Computed values

| Formula | Symmetry | Functional | Calculated optical gap by G0W0 and the Bethe-Salpeter equation [eV] | Energy of the lowest direct exciton by G0W0 and the Bethe-Salpeter equation [eV] | Calculated binding energy of the exciton that the optical gap counts [eV] |
|---|---|---|---|---|---|
| InCs₂Cl₅ | Cmcm | G0W0 with the Bethe-Salpeter equation (from r2SCAN) | 4.68 | 4.73 | 1.12 |